Computed values

Ba2CaTaO6(010) in C2/m, film thickness 5.9 Å by DFT (r2SCAN) → electronic density of states near the Fermi level (within about 0.2 eV) 0.939 states/eV per atom
quadruple perovskite SrFe4Cu3O12 in Im-3, Fe_Cu× center, calculated in a cell of 40 atoms by DFT-PBEsol → electronic density of states near the Fermi level (within about 0.4 eV) 0.599 states/eV per atom, spin polarisation in the vicinity of the Fermi level -26.40 %, total spin moment ms of the cell 21.5 Bohr magnetons, maximum site-projected spin moment 2.829 Bohr magnetons